Computed values

cyclic adsorbate cyclo[CCHCH2CH(O)CHCH] on a Ru(10-15) slab by rev-vdW-DF2 -> nearest surface Ru distance from adsorbate O 2.02 Å, nearest surface Ru distance from adsorbate C 2.03 Å, O–C bond length in the adsorbate 1.45 Å, longest C-C bond length in the adsorbate 1.53 Å